First-principles data

crystal	system	method	remark	Arrhenius Ea for molecular desorption at 250 °C [eV]	log10 of the rate coefficient for molecular desorption in s⁻¹ at 150 °C	log10 of the rate coefficient for molecular desorption in s⁻¹ at 250 °C	log10 of the rate coefficient for molecular desorption in s⁻¹ at 350 °C	log10 of the rate coefficient for molecular desorption in s⁻¹ at 450 °C
methylated a-SiO2 (SiOCH model) with 2.8 Si-CH3 and 1.4 OH per nm²	phenol adsorbed, slab cell with a surface area of 1.45 nm²	transition-state theory on rev-vdW-DF2//r²SCAN+rVV10	not checked against measurements; one patch of a glass that a learned potential made; the slab may have a lower form	0.69	9.3	10.9	11.9	12.7